Simulation summary

| formula | symmetry | case | theory | remark | isotropic ¹⁴N hyperfine coupling a [MHz] | axial ¹⁴N hyperfine coupling b (A∥ = a + 2b) [MHz] | quadrupole coupling eQVzz/h of ¹⁴N [MHz] | field-gradient asymmetry η | net spin on the atom (in its Voronoi cell) [electrons] | net p spin on the atom (in its PAW sphere) [electrons] |
|---|---|---|---|---|---|---|---|---|---|---|
| wurtzite AlN | P63mc | Ge on Al's site next to Zr on Al's site, charge +1, spin 1/2, about Cs symmetry, nucleus: N with 3 Al at 1.84 to 1.88 Å and 1 Zr at 2.14 Å, 2.14 Å from the atom with the most spin | HSE | this charge is never the stable one | 0.60 | 2.04 | -0.56 | 0.73 | 0.053 | 0.012 |